DFT results

With HSE, we obtain for manganese platinum telluride (MnPtTe) (R3m, #160) (-1.5% [11̄00] uniaxial strain) a largest spin moment on one atom of 4.419 μB.

With HSE, we obtain for BaSrIn4O8 (Pm) (at 12 GPa) a calculated smallest direct gap of 4.202 eV.

Calculations on ZrNbMo2S8 (P-6m2) with GFN1-xTB (tight binding) (remark: doubtful: it relaxed to a cell whose proportions differ from the given one's by over 8%) yield a calculated band gap of 0.00 eV.

With WC, we obtain for Ir4Cd3Si (I4/mmm) a calculated band gap of 0.00 eV.